Simulation summary

- Ge on Ru's site in amorphous Ru72B28, mean over sites: r2SCAN (remark: not checked against measurements; a learned potential made the glass; some hops don't start from their lowest state; some hops differ from the host atom's; sites were chosen for an easy hop of the host's atom) energy gained on bringing a Ru vacancy from far away to a neighbouring site 0.37 eV